Crystal	System	Functional	Remark	Infrared intensity lost (per cell, as that of one line of the same height) [km/mol]
amorphous SiO₂ with a surface OH density of 4.1 nm⁻²	loss peak (mostly the O-H stretch of weakly hydrogen-bonded OH bonded to Si) in the infrared difference spectrum (after less before, reacting groups only, field normal to the surface, 20 cm-1 line width) of the step O-H* + O-MoCl4* → (O)2MoCl3* + HCl (earlier: MoCl5 binds at O-H and loses Cl as HCl), 1.5 nm² surface cell	r2SCAN+rVV10	not checked against measurements; one small patch, and a learned potential made the glass; the product may have lower forms	82